{"compound": "O vacancy near the amorphous SiO2/amorphous InGaZnO4 interface (model 2)", "system": "6.4 Å into the amorphous InGaZnO4 from interface 2", "method": "HISS", "remark": "one site in one model; one charge is only metastable; the glass itself may hold the carrier; includes a wider rearrangement of the stack; a lower structure may be missing; the same calculation in HSE06 missed its lab check", "+2/0 trap level above the valence band edge of amorphous InGaZnO4 [eV]": 3.98}
{"compound": "nitrogen on the oxygen site with added fluorine near the interface of a-Al2O3 on a-InGaZnO4", "system": "0.2 Å into the amorphous InGaZnO4 from interface 1", "method": "hybrid DFT (HSE06)", "remark": "one site in one model; a metastable level; the glass itself may hold the carrier; includes a wider rearrangement of the stack; its depth differs with its charge; this method missed its lab check", "+3/+2 trap level above the valence band edge of amorphous InGaZnO4 [eV]": 2.28}